Calculated properties

Calculations on Ga$_2$Co$_2$Ir$_2$FeHf in No. 115 with HISS yield a net magnetic moment of 0.75 μB per atom.
With AM05, we obtain for Cu$_2$Ni in No. 65 (remark: doubtful: it includes the strain energy of another functional's geometry) a formation energy of 0.04 eV per atom.
Calculations on PtSn$_2$VS$_8$ in No. 10 (uniaxial [100] strain of -3.6%, laterally clamped) with rev-vdW-DF2 yield a net magnetic moment of 0.08 μB per atom.
Calculations on Al$_6$CoGe$_2$ in No. 174 (uniaxial [11-20] strain of -4.5%, laterally clamped) with MACE-MPA-0 (machine-learned potential) yield an energy relative to the unstrained cell of 9.989 meV/atom and a uniaxial stress, positive in tension of -4.717 GPa.
With PBEsol, we obtain for Ni$_2$Co$_2$RuSi$_{10}$ in No. 160 (-3.6% equibiaxial strain in (0001), other strain components zero) a density of states within about 0.4 eV of the Fermi level of 0.242 states/eV per atom, an energy relative to the unstrained cell of 49.28 meV/atom and a mean in-plane stress, positive in tension of -18.37 GPa.
Calculations on YInOTe2 in P4/nmm with r2SCAN yield a density of 5.941 g/cm³, a mean distance to the nearest neighbour of 2.614 Å, a lattice constant a of 3.964 Å, a lattice constant c of 16.89 Å and a mean distance from the Te site to its first shell of neighbours of 3.111 Å.
Calculations on BiSeBr in No. 186 with r2SCAN+D4 yield a volume of 32.0 Å³ per atom.
With HSE06, we obtain for WRh3 in P63/mmc a computed band gap of 0.00 eV.
With r2SCAN, we obtain for Cu$_2$Ni$_7$ in No. 189 (remark: doubtful) a volume of 10.8 Å³ per atom.
With PBEsol, we obtain for Fe4PtPd in F-43m (+2% uniaxial strain along [001], other dimensions held) an energy relative to the unstrained cell of 4.548 meV/atom and a uniaxial stress, positive in tension of 5.884 GPa.
Calculations on C$_{18}$H$_8$N$_4$Se$_2$ in No. 12 (under 1 GPa) with rVV10 yield a density of states within about 0.4 eV of the Fermi level of 0.156 states/eV per atom.
Calculations on Ge$_2$TeSe$_6$ in No. 12 ((010) in-plane biaxial strain of +0.8%) with r2SCAN+rVV10 yield a density of states within about 0.2 eV of the Fermi level of 0.143 states/eV per atom, an energy relative to the unstrained cell of 0.526 meV/atom and a mean in-plane stress, positive in tension of 0.530 GPa.
Calculations on SnV$_2$Nb in No. 40 with HISS+SOC yield a volume of 16.1 Å³ per atom.
With PBEsol, we obtain for CuLi$_2$SbS$_4$ in No. 7 ((001) in-plane biaxial strain of +2%) an onset of strong absorption (10 per μm) of 1.436 eV, a reflectance at 589 nm of 17.78 %, a refractive index at 589 nm of 2.272, an extinction coefficient at 589 nm of 0.589, a refractive index at 193 nm of 1.864 and an extinction coefficient at 193 nm of 1.739.
Calculations on CaSnO3 in P4/mbm with r2SCAN yield an onset of strong absorption (10 per μm) of 4.485 eV, a reflectance at 589 nm of 11.00 %, a refractive index at 589 nm of 1.992, an extinction coefficient at 589 nm of 0.000, a refractive index at 193 nm of 2.438 and an extinction coefficient at 193 nm of 0.459.
With DD-r2SCANH, we obtain for C$_6$F$_4$I$_2$ in No. 14 (+2% equibiaxial strain in (001), other strain components zero) a computed band gap of 5.69 eV.